Computed values

When CsMnI3 (space group P63/mmc) is calculated with r²SCAN+U+rVV10, the mean Bader atomic volume of cesium is 41.0 Å³, the mean Bader atomic volume of manganese is 13.2 Å³ and the mean Bader atomic volume of iodine is 48.0 Å³.
We ran r2SCAN meta-GGA on Ag₂Au₂BaCa (space group No. 164) and found that its mean Bader atomic volume of barium is 28.8 Å³, its mean Bader atomic volume of calcium is 13.8 Å³, its mean Bader atomic volume of silver is 25.0 Å³ and its mean Bader atomic volume of gold is 30.9 Å³.